Calculations on the Si_Hf–Zr_Hf pair in ferroelectric orthorhombic HfO2 (charge +1, spin 1/2, about C1 symmetry, nucleus: Si with 6 O at 1.78 to 1.87 Å, part of the defect, 1.78 Å from the atom with the most spin) with DD-PBE0 on HSE06 geometries (remark: the electron may be partly the host's own) yield a ∫(ρ↑ − ρ↓) dV over the atom's Voronoi cell of -0.013 electrons.